Simulation summary

(001)-oriented monoclinic HfO2 with an aminated surface of 3.8 NH2 bridges and 3.8 OH bridges per nm², reaction [C6H6N]* + MoO2Cl2 → Cl* + [C6H6N]MoO2Cl at a full inhibitor layer of aniline (bound by aniline + NH2* → C6H6N* + NH3; 3.8 per nm²), less one molecule per cell,, 1.06 nm² supercell by r²SCAN+rVV10 (remark: not checked against measurements; the slab has a lower form) -> ΔE_rxn (separated reactants → separated products) 0.54 eV
α-cristobalite SiO2(101) with 4.9 Cl per nm², reaction Mo(PhEt)2 → Mo(PhEt)* + PhEt (Mo(PhEt)2 = bis(ethylbenzene)molybdenum), 1.63 nm² cell by ωB97M-V//r²SCAN+rVV10 (remark: not checked against measurements) -> ΔE_rxn (separated reactants → separated products) 2.19 eV
TiN(111) with θ(O) = 1 at the next N sites and θ(H) = 1/3 on top of the O, reaction O-H* + Zr(NMe2)4 → O-Zr(NMe2)3* + HNMe2 (with further changes of bonds; Zr(NMe2)4 = tetrakis(dimethylamido)zirconium), 0.93 nm² supercell by r²SCAN+rVV10 (remark: not checked against measurements; other bonds change too) -> ΔE_rxn (separated reactants → separated products) -3.29 eV
bare Cu(111) surface, reaction Ru(tmm)(CO)3 → Ru(CO)3* + tmm* (Ru(tmm)(CO)3 = tricarbonyl(trimethylenemethane)ruthenium) at a full inhibitor layer of butanoic acid (bound by nPrCOOH → C4H7O2* + ½ H2; 6.1 per nm²), less one molecule per cell,, 1.48 nm² supercell by optB88-vdW//r²SCAN+rVV10 (remark: not checked against measurements; the inhibitors move aside, over an unknown barrier) -> ΔE_rxn (separated reactants → adsorbed products) 1.15 eV
bare Ru(0001) surface, reaction Ru(tmm)(CO)3 → Ru(tmm)(CO)2* + CO* (Ru(tmm)(CO)3 = tricarbonyl(trimethylenemethane)ruthenium) at a full inhibitor layer of (dimethylamino)dimethyl(octyl)silane (bound by SiMe2(nOct)(NMe2) → SiC12H28N* + ½ H2; 1.9 per nm²), less one molecule per cell,, 1.57 nm² supercell by optB88-vdW//r²SCAN+rVV10 (remark: not checked against measurements; the reference layer relaxed to a lower form) -> ΔE_rxn (separated reactants → adsorbed products) -2.68 eV